{"formula": "trigonal Mg4SiGeO8", "sg": "P3m1", "xc": "LDA", "remark": "doubtful: it includes the strain energy of another functional's geometry", "energy of mixing ΔE_mix (reference states: Mg2SiO4 and Mg2GeO4, both in space group P-3m1) [meV atom⁻¹]": 1.563}